formula & space group & case & method & electron effective mass [mₑ] \\
\hline
ordered Si0.5Ge0.5 & R-3m & +1.5% [0001] uniaxial strain & DFT-r2SCAN & 0.21 \\